amorphous 2:1:2 indium-gallium-zinc oxide, 12 non-hydroxyl O atoms (those within 4 Å of the defect) at interstitial H (charge -1; as a hydroxyl; nearest metals Ga at 2.4 Å, Zn at 2.4 Å, Zn at 2.6 Å, Zn at 2.7 Å and Zn at 2.9 Å)
functional: r2SCAN
remark: not checked against measurements; a learned potential made the glass; metals trap two of the electrons, and in HSE06 such forms are almost never as stable as charge +1; includes a lasting rearrangement of the glass; without the cell's charged background, about 0.2 eV higher per unit of positive charge
initial-state contribution to the mean oxygen 1s binding-energy shift from the same atoms in the absence of the defect: -0.11 eV

the gas-phase dissociative ionization e⁻ + RuCl → Ru + Cl⁺ + 2 e⁻
functional: B2GP-PLYP-D3(BJ)//ωB97X-D3(BJ)
remark: not checked against measurements; includes a large, rough spin-orbit shift; an atom's spin-orbit lowering may be too small
thermochemical reaction threshold ΔE(0 K): 16.56 eV

reaction Ir(acac)(CO)2(g) + 3 O3(g) → Ir(s) + 7 CO(g) + 7/2 H2(g) + 3 O2(g), acac: acetylacetonate
functional: optB88-vdW//rev-vdW-DF2
remark: this method missed its lab check, putting depositions too far uphill
electronic energy change of the reaction, ΔE: -2.14 eV
reaction free energy at 200 °C with each gas at 1 bar: -9.72 eV
reaction free energy at 300 °C with each gas at 1 bar: -11.07 eV
reaction free energy at 400 °C with each gas at 1 bar: -12.43 eV

quartz (silicon(IV) oxide) (P3221), Se(O) center, spin-polarized, total moment 1 μB at charge state +1 and 0 μB at charge state 0
functional: DD-r²SCAN
ΔQ (+1/0): 1.79 amu^½ Å
max. atomic displacement, +1/0: 0.12 Å

clean copper (110) surface, full inhibitor layer of aniline (bound by aniline → C6H6N* + ½ H2), lateral cell area 1.08 nm², 3.7 molecules per square nanometre
functional: r²SCAN+rVV10
widest pinhole diameter upon removal of the most weakly adsorbed molecule: 3.6 Å
fractional surface coverage by the molecules' van der Waals spheres: 0.97
largest gap diameter: 0.5 Å
average height of each molecule's highest atom above the surface: 5.0 Å

an extra F atom in amorphous TiSi, mean over cells, without zero-point energy
functional: r2SCAN
remark: not checked against measurements; a site's energy may be too low, if the glass itself settled; a most stable site has a host atom moved to another place, and a lower one may have been missed; a learned potential made the glass
solution energy Es per dissolved atom at the energetically preferred site, from F2 gas: -3.31 eV

W (Im-3m), step along [1-10] on the (110) surface, unreconstructed, one layer high, from the vicinal (3 3 -2) surface with terraces 4.7 Å wide
functional: PBEsol
remark: such dipoles came out smaller than the few measured ones
dipole moment per step-edge period μ_step (positive for a work function decrease): 0.378 D

missing O atom near the interface of a Si4O5N2 film on Si(001), 0.3 Å into the amorphous Si4O5N2 from interface 1, total charge 0, reaction: Si-Si + H2O → Si-OH + H-Si
functional: HSE06
remark: one path at one site in one model; an end point may not be fully relaxed; more than one step, with one saddle converged; not checked against measurements
ΔETS vs. neutral site + H2O(g): 1.77 eV

O vacancy near the interface of SiO2 on the polar faces of GaN, 0.7 Å into amorphous SiO2 from interface 1 (Ga face, (0001), of GaN), site bonded to 2 Ga + 1 Si
functional: HSE06
remark: one site in one model; a metastable level; this method missed its lab check; includes rebonding
defect level above the GaN VBM for a change of charge from +1 to 0 with atoms frozen in the initial-state geometry: 2.89 eV
ionic relaxation energy in charge state 0 after a vertical transition from charge state +1: 1.39 eV
defect level above the GaN VBM for a change of charge from 0 to +1 with atoms frozen in the initial-state geometry: 0.27 eV
ionic relaxation energy in charge state +1 after a vertical transition from charge state 0: 1.23 eV
ΔQ (+1/0): 4.0 amu^½ Å

Ni3Sn (P63/mmc), r2SCAN structure
functional: PBEsol + Boltzmann transport with a constant mean free path
remark: not checked against measurements
transverse Lorentz-force magnetoresistance Δρ/ρ (mean over three axes, B × MFP = 100 T nm): 1.2 %
transverse Lorentz-force magnetoresistance Δρ/ρ (mean over three axes, B × MFP = 1000 T nm): 32 %
orbital Δρ∥/ρ0 averaged over three axes at Bℓ = 100 T·nm: 0.63 %
orbital Δρ∥/ρ0 averaged over three axes at Bℓ = 1000 T·nm: 14 %

clean ruthenium (0001) surface, reaction [I]* + HfCl4 → Cl* + [I]HfCl3 at a full inhibitor layer of iodoethane (bound by EtI → C2H4* + I* + ½ H2; 2.5 per nm²), in-plane cell area 1.57 nm², pressure of the gas 10 Pa
functional: transition-state theory on optB88-vdW//r²SCAN+rVV10
remark: not checked against measurements; no saddle was found; the products lie above the transition state; with estimated vibrations
log10 of the reactive sticking probability at 250 °C: -10.9

amorphous InGaZnO4 generated with a cooling rate of 3 K/ps, O atom (bonded to 1 In and 2 Ga at 1.82 to 2.23 Å), pristine structure from quench run 4
functional: r2SCAN
remark: such values missed their lab check; a learned potential made the glass
¹⁷O quadrupole coupling C_Q (eQV_zz/h): 5.38 MHz
electric-field-gradient (EFG) asymmetry η: 0.38

the aqueous cleavage of the Si-O bond of Si(CH3)2F-OSiH3 (a cluster model of a low-k organosilicate) by H3PO4, 3 further explicit waters, etchant at 1 mol/L, associative path
functional: LC-ωPBE-D3(BJ)/SMD//B3LYP-D4
remark: this method missed its lab check
activation free energy at 25 °C (largest rise from the reactants or any earlier minimum): 86.0 kJ/mol
base-10 logarithm of the per-bond Eyring rate in s⁻¹ at 25 °C and an etchant concentration of 1 mol L⁻¹: -2.3

amorphous 2:3:1 indium-gallium-zinc oxide, metal with the most spin at an O vacancy (charge +1)
functional: r2SCAN
remark: not checked against measurements; a learned potential made the glass; this method's Ga and In couplings were 30 to 70% too small in two measured radicals; the isotropic part lacks core polarization; such forms are almost never the stable ones; some sites may ionize in a larger cell
isotropic ⁶⁹Ga hyperfine coupling (highest of 16 sites where that is Ga): 2655 MHz
scatter (1σ) of the isotropic ⁶⁹Ga hyperfine coupling (over 16 sites where that is Ga): 624 MHz

the reaction SiF2I* → SiFI* + F* on Ni/Si-terminated NiSi(010) (axes b < a < c)
functional: rev-vdW-DF2
remark: this method missed its lab check
forward barrier Ea,fwd, referenced to the adsorbed reactant: 0.41 eV

polar orthorhombic HfO2 (space group Pca2_1) with 3.12% of the cations replaced by La and 3.12% by Ta, 0 GPa, Hf30LaTaO64 quasirandom supercell, single configuration
functional: LDA
remark: not checked against measurements
calculated energy band gap (counting any defect levels): 3.66 eV

w-indium mononitride, Mg(In) center, q = -1, defect density 1×10²⁰ cm⁻³, without phonon-carrier scattering, orientational average
functional: HSE06 (partly with r²SCAN force constants) + T-matrix and Boltzmann transport
remark: the same calculation in r2SCAN missed its lab check on dopants that give free carriers; the defect's scattering is probably a little low
reduction in lattice thermal conductivity at 300 K: 44 %
300 K thermal resistivity rise due to defects: 5.9 m K/kW

the gas-phase ion-pair formation e⁻ + InMe3 → InMe2⁺ + CH3⁻ + e⁻
functional: ωB97M-V//ωB97X-D3(BJ)
remark: not checked against measurements
thermochemical reaction threshold ΔE(0 K): 8.50 eV

surface reaction cyclo[C(C)CCHCHCH](a) → CCHCHCHCC(a) on the Rh(111) facet
functional: harmonic transition-state theory on r²SCAN+rVV10//rev-vdW-DF2
remark: the same calculation in rev-vdW-DF2 missed its lab check on barriers; the slab's lower magnetic state isn't used
log10 kf(200 °C) in s⁻¹: 5.5
log10 kf(300 °C) in s⁻¹: 7.0
log10 kf(400 °C) in s⁻¹: 8.0
lg(k_rev/s⁻¹) at 300 °C: 2.9

rutile polymorph of TiO2, (100) film strained 50% of the way to the lattice of WO2, space group C2, the ideal rutile cell's axes
functional: PBEsol
remark: not checked against measurements; undoped rutile TiO2 comes out much too soft
avg. Ti polar shift ∥ a: 0.000 Å
polar displacement parallel to b averaged over titanium sites: 0.000 Å
site-averaged Ti polar displacement δc: 0.000 Å
ionic polarization calculated from formal charges: 0.1 μC cm⁻²

amorphous 2:2:1 indium-gallium-zinc oxide, In atom (bonded to 5 O at 2.04 to 2.32 Å), pristine structure from quench run 6
functional: r²SCAN with semicore states
remark: such values missed their lab check, which had only other elements; a learned potential made the glass
¹¹⁵In nuclear quadrupole coupling constant (C_Q): -171 MHz

unsupported 6-cation-layer (001) slab cleaved from ferroelectric o-HfO2 (Pca21), polar axis along c, uptake of 2 HCl per face per 26 Å² cell, face polarity as cut
functional: r²SCAN+rVV10
remark: not checked against measurements; the film left that phase as it relaxed, and what it became depends on the search
effective CN in cation plane 1, counted from the surface toward which the polarization points: 6.7
effective CN in cation plane 2, counted from the surface toward which the polarization points: 6.8
effective CN in cation plane 3, counted from the surface toward which the polarization points: 6.8
effective CN in cation plane 4, counted from the surface toward which the polarization points: 6.8
effective CN in cation plane 5, counted from the surface toward which the polarization points: 6.8
effective CN in cation plane 6, counted from the surface toward which the polarization points: 6.7

an O vacancy in amorphous In-Ga-Zn oxide (In:Ga:Zn = 5:1:3), mean over samples, Fermi level at the conduction band minimum, against ½O2
functional: HSE06 (relaxed in HSE06)
remark: a learned potential made the glass; not checked against measurements
site-minimum formation energy, charge +2: 1.49 eV
site-minimum formation energy, charge 0: 2.41 eV

HfCl4 on a free-standing MoSe2 monolayer, non-dissociative adsorption, θ = 0.66 nm⁻²
functional: r²SCAN+rVV10
Q_Bader(adsorbate), net: -0.02 e
vacuum level shift upon adsorption: 0.05 eV